formula, case, functional, remark, reaction energy of the ligand's uptake [eV]
GaF3(01-12) surface with one added formula unit of GaF3, "reaction Ga* + F* + Zn(C2H5)2(g) → Ga(C2H5)* + ZnF(C2H5)(g) at the added Ga atom (originally bonded to 6 F), 2.01 nm^2 surface supercell", r²SCAN+rVV10, not checked against measurements, -0.78